Simulation summary

Formula	Case	Functional	Remark	Result
GeO2 (amorphous)	one N2 molecule, lowest-energy solute site in one amorphous cell, centred 3.41 Å from the nearest atom of the solute-free host, minimum solute–host separation r(N–O) = 3.13 Å	r²SCAN on r²SCAN+rVV10 geometries	not checked against measurements; a learned potential made the glass	solution energy (from the free gas, negative if bound) -0.10 eV
SiO2 on Si0.75Ge0.25(001) strained to Si	Ge atom (bonded to 3 Si at 2.34 to 2.38 Å and 1 Ge at 2.42 Å; 2.4 Å from the defect's centre; 4.8 Å into the Si0.75Ge0.25 from the interface) at a Si vacancy (charge -1; spin moment 1 μB; 3.4 Å into the Si0.75Ge0.25 from the interface) in a stack	HSE06 ΔSCF	atoms' shifts narrowly missed their lab check; one small model of the interface; the alloy is an ordered stand-in; the mean of any spin-split line; atoms move off their sites; a bond of the stack has broken; the defect has rebonded away from its first site	core-level Ge 2p binding-energy shift (relative to the mean line inside the Si0.75Ge0.25 without the defect) -0.51 eV
F-terminated bixbyite In2O3(111) (3.4 F nm⁻²)	reaction In(CH3COO)* + 2 F* → In vacancy + InF2(CH3COO)(g) at a top In atom (originally bonded to 3 O and 3 F), 1.78 nm² supercell	rev-vdW-DF2//r²SCAN+rVV10	not checked against measurements; a state may be metastable	desorption energy of the etch product 4.99 eV
reaction Ru(dmbd)(CO)3* + O* → Ru(CH3C(CH)C(CH2)CH3)(CO)3* + OH* on Ru(10-15)	dmbd: 2,3-dimethylbutadiene	r²SCAN+rVV10//rev-vdW-DF2	the same calculation in rev-vdW-DF2 missed its lab check; the barrier may be far too high, as the path may not begin at the reactant's lowest pose	activation barrier from the separately adsorbed reactants 1.80 eV
aqueous reaction in which H2O2 combined with NH3 oxidizes the silicon–silicon bond of Si(SiH3)2F-SiH3 (a molecular model of silicon)	stepwise oxidation by 1 molar preassociated etchant with 3 added explicit waters	PBE0-D3(BJ)/SMD//B3LYP-D4	this method missed its lab check	Gibbs energy of the reactant complex relative to the separated reactants (25 °C) 29.6 kJ/mol; Gibbs energy of the intermediate relative to the separated reactants (adduct, 25 °C) 10.3 kJ/mol; Gibbs energy of the second transition state relative to the separated reactants (Si-O forms, Si-Si breaks, O-O breaks and H transfer, 25 °C) 25.5 kJ/mol; Gibbs energy of the product complex relative to the separated reactants (25 °C) -468.7 kJ/mol
hydroxyl-covered (0001) face of alpha-Al2O3 bearing 15.3 bridged OH groups per square nanometre	N atom (in C12H29N3Ta; bonded to 2 C and Ta; one of 2 alike) of the adsorbed product of the step O-H* + Ta(NtBu)(NEt2)3 → O-Ta(NtBu)(NEt2)2* + HNEt2, adsorbed at an areal density of 0.73/nm²	r²SCAN ΔSCF on r²SCAN+rVV10 geometries	not checked against measurements; the product may have lower forms	core-level N 1s binding-energy shift (relative to N bonded to 2 C and Ta in gaseous Ta(NtBu)(NEt2)3) -1.42 eV; initial-state part of the N 1s shift (relative to N bonded to 2 C and Ta in gaseous Ta(NtBu)(NEt2)3) -0.70 eV; final-state (screening) part of the N 1s shift (relative to N bonded to 2 C and Ta in gaseous Ta(NtBu)(NEt2)3) -0.72 eV
cubic O3Y2	F–N defect pair (F(O)–N(O)), charge -1, spin 1/2, about C1 symmetry, nucleus: Y with 5 O at 2.23 to 2.36 Å and 1 F at 2.32 Å, with the most spin	DD-PBE0 on HSE06 geometries	this charge is never the stable one	net spin on the atom (in its Voronoi cell) 0.145 electrons
amorphous indium gallium zinc oxide with an atomic ratio of In:Ga:Zn = 3:2:1	O atom (bonded to 3 In; 3.49 Å from the defect) at interstitial H (charge -1; as a hydroxyl; nearest metals Ga at 2.4 Å, Ga at 2.5 Å, In at 2.6 Å, In at 2.9 Å and Ga at 3.3 Å)	r2SCAN meta-GGA	such values missed their lab check; a learned potential made the glass; metals trap two of the electrons, and in HSE06 such forms are almost never as stable as charge +1	quadrupole coupling C_Q of ¹⁷O 5.95 MHz; field-gradient asymmetry η 0.18